Crystal & Case & Functional & Remark & Infrared intensity (per cell, field normal to the surface) [km/mol] \\
\hline
(110)-oriented silicon with hydrogen surface termination outside the reaction site & band of the bend of GeH bonded to Ge and two Si (2 modes per cell) at the reacting site after the step SiH4(g) → SiH3* + H* (at two bonded surface atoms (bare Ge and bare Ge)), lateral cell size 1.3 nm² & rev-vdW-DF2 & not checked against measurements; the product may have lower forms & 1.2 \\